Calculated properties

Within DFT-HSE06, a neutral Ni antisite on the Sb site (4-fold site) in Sr2Ni4SnSb3 (strontium nickel tin antimonide) (space group P-4m2, No. 115) (30-atom supercell, elemental reference states) (remark: doubtful: it includes the strain energy of another functional's geometry) is found to have a formation energy of 1.9 eV.
Bi at the Te position in Ga2TeSe (space group P6_3mc, No. 186) (doped at 1 in 8, biaxially strained by +0.8% in the (0001) plane) was studied in PET-OMat-S (machine-learned potential) (remark: doubtful: it includes the strain energy of another functional's geometry), where its ΔE_sub equals 1.4 eV.